monoclinic Hg₂Cd₂SSe₃ (Pm, monoclinic) by HISS -> hole mass (harmonic mean over directions) 0.258 m_e, energy of mixing from Cd4SSe3 and Hg4SSe3 in the Pm structure 0.533 meV/atom